Calculated properties

clean TiN(100) versus amorphous SiO₂ with a surface OH density of 4.1 per nm², initial uptake of RuO4 after the inhibitor butyl(dimethylamino)dimethylsilane (100 Pa; a layer with a one-molecule gap in each cell wherever it stays), precursor at 10 Pa by transition-state theory on rev-vdW-DF2//r2SCAN+rVV10 (no better than guessing on published processes) (remark: this method missed its lab check on sticking probabilities; first steps on ideal surfaces, not a film's selectivity; one patch of a glass that a learned potential made; the slab has a lower form; this approach missed its lab check on selectivity; uptake on SiO2 may be too high; uptake on TiN(100) may be too high) → decades of uptake selectivity, TiN(100) over SiO₂, at 150 °C 10.9, decades of uptake selectivity, TiN(100) over SiO₂, at 250 °C 9.8